Formula & Symmetry & System & Method & Remark & Result \\
\hline
YScAl$_4$ & F$\bar{4}$3m, #216 & Mg$_\text{Sc}$ defect, site fraction 1/8 & r²SCAN+SOC & - & density of states within about 0.4 eV of the Fermi energy 0.499 states/eV per atom \\
L21 MnRu$_2$Sb & - & Co$_\text{Mn}$ defect, site fraction 1/8 & HSE12s & - & density of states within about 0.4 eV of the Fermi energy 0.313 states/eV per atom; spin polarization near E$_F$ 44.06 %; total spin magnetic moment of the cell 32.86 μ_B; maximum spin magnetic moment on a single atom 4.335 μ_B \\
Sc$_4$BiAsSe$_2$ & P2/m, #10 & S$_\text{Se}$ defect (site 2 of 2), site fraction 1/8 & DFT (r2SCAN) & - & density of states within about 0.4 eV of the Fermi energy 0.432 states/eV per atom \\
Ti$_3$B$_4$ & C2/m, #12 & - & SOGGA & - & density of states within about 0.4 eV of the Fermi energy 0.410 states/eV per atom \\
BaMgGa$_4$ & P6/mmm, #191 & - & TPSS & - & density of states within about 0.4 eV of the Fermi energy 0.465 states/eV per atom \\
TiMo$_3$S$_2$Se$_6$ & Cm, #8 & - & HSEsol & - & density of states within about 0.4 eV of the Fermi energy 0.175 states/eV per atom \\
Ti$_3$MoFe$_2$ & P4/mmm, #123 & - & DFT-PBEsol & - & density of states within about 0.4 eV of the Fermi energy 0.719 states/eV per atom \\
Ca$_5$SbP$_2$ & Fmmm, #69 & Bi$_\text{P}$ defect, site fraction 1/8 & MVS & - & density of states within about 0.4 eV of the Fermi energy 0.276 states/eV per atom \\
χ-WCo$_3$ & - & Mo$_\text{Co}$ defect, site fraction 1/18 & HISS & doubtful: the cells may be in different spin or electronic states, so their differences needn't come from the stated change & density of states within about 0.4 eV of the Fermi energy 0.413 states/eV per atom; spin polarization near E$_F$ 12.15 % \\
Sr$_2$MgCu$_3$As$_4$ & C222, #21 & Au$_\text{Cu}$ defect (5-fold site), site fraction 1/9 & PBEsol+D3(BJ) & - & density of states within about 0.4 eV of the Fermi energy 0.167 states/eV per atom \\
PtPdAgB & R3m, #160 & V$_\text{Pt}^{0}$ defect, supercell size: 28 atoms & r²SCAN+D3(BJ) & - & density of states within about 0.4 eV of the Fermi energy 0.224 states/eV per atom \\
YPd$_6$Al & P4/mmm, #123 & - & DFT-PBEsol & - & density of states within about 0.4 eV of the Fermi energy 0.668 states/eV per atom \\